We ran r2SCAN meta-GGA on Ge₉C (Cm, #8) (+3% biaxial strain in the (010) plane, other dimensions held) and found that its N(E) within ~0.2 eV of E_F is 0.058 states/eV per atom.
When TaHfSi₂ (Pmmm, #47) is calculated with r2SCAN meta-GGA, the N(E) within ~0.2 eV of E_F is 0.458 states/eV per atom and the average Fermi velocity is 6.407 10⁵ m/s.
We ran r2SCAN meta-GGA on MoSiC₂ (P6₃mc, #186) (+2% uniaxial strain along [0001]) and found that its N(E) within ~0.2 eV of E_F is 0.412 states/eV per atom.
When MoAg (Cmmm) (+1.6% biaxial strain in the (001) plane, other dimensions held) is calculated with DFT-LDA, the N(E) within ~0.2 eV of E_F is 0.722 states/eV per atom, the average Fermi velocity is 5.543 10⁵ m/s, the strain energy per atom is 12.67 meV atom⁻¹ and the average in-plane stress (tensile positive) is 8.050 GPa.
We ran DFT (PBEsol) on Ir₅Ru₃ (Amm2, #38) (remark: doubtful: the k-mesh, or the interpolation on it, may be too coarse) and found that its N(E) within ~0.2 eV of E_F is 0.945 states/eV per atom.
We ran DFT-LDA on Nb₃Hf₃C₄ (P3m1, #156) (at 8 GPa) and found that its N(E) within ~0.2 eV of E_F is 0.573 states/eV per atom.
When Ti (Fm-3m) is calculated with DFT (PBE), the N(E) within ~0.2 eV of E_F is 1.636 states/eV per atom, the average Fermi velocity is 3.565 10⁵ m/s, the G_Hill is 33.15 GPa, the Hill Young's modulus E_H is 90.21 GPa, the elastic stiffness coefficient c11 is 128.3 GPa and the elastic stiffness coefficient c12 is 97.71 GPa. As measured, Ti (P63/mmc) has a shear modulus of 45 GPa (298 K, annealed) and a Young's modulus of 115.7 GPa (293 K).
We ran DFT (PBEsol) on Ni3Pd (Fm-3m) (at 7.5 GPa) and found that its N(E) within ~0.2 eV of E_F is 1.589 states/eV per atom, its average Fermi velocity is 2.461 10⁵ m/s, its spin polarization near the Fermi level is -46.97 % and its largest local magnetic moment (spin contribution) is 0.581 Bohr magnetons.
We ran DFT-LDA on CuAl (Pm3̄m, #221) (at 4 GPa) and found that its N(E) within ~0.2 eV of E_F is 0.324 states/eV per atom.
We ran DFT (PBE) on Ta2VC3 (I4/mmm) and found that its N(E) within ~0.2 eV of E_F is 0.397 states/eV per atom.
We ran rev-vdW-DF2 on ordered Sn₀.₂₅Ge₀.₇₅ (P3m1, #156) (+3% shear strain between [1-100] and [0001]) and found that its N(E) within ~0.2 eV of E_F is 0.098 states/eV per atom, its strain energy per atom is 1.982 meV atom⁻¹ and its shearing stress is 0.779 GPa.
When CdB₄Ga (Pmmm, #47) is calculated with DFT-LDA, the N(E) within ~0.2 eV of E_F is 0.256 states/eV per atom.